Simulation summary

Calculations on intermetallic Cu4Al [C2/m, monoclinic] with MS2 (remark: doubtful: it includes the strain energy of another functional's geometry) yield an E_form of -0.17 eV per atom. Calculations on zirconium titanium silicide (ZrTi3Si4) [Cm, monoclinic] with PET-MAD-S 1.6 (machine-learned potential) yield an E_form of -0.81 eV per atom. Calculations on TaV2W3 [Amm2] with DFT-HSE06 yield an E_form of -0.05 eV per atom. With DFT (LDA), we obtain for lutetium sulfide (Lu2S) [P4/nmm, tetragonal] an E_form of -1.37 eV per atom. With vdW-DF3-opt1, we obtain for intermetallic CdAu2Al [Cm, monoclinic] (remark: doubtful: it includes the strain energy of another functional's geometry) an E_form of -0.21 eV per atom. Calculations on K2ZnGeO4 [I-4] with r2SCAN+D3(BJ) yield an E_form of -1.92 eV per atom. With vdW-DF-cx, we obtain for AgAlSeS [I212121] an E_form of -0.72 eV per atom. With DFT-PBEsol, we obtain for lutetium sulfide (Lu2S3) [P2_1/m, monoclinic] an E_form of -2.01 eV per atom.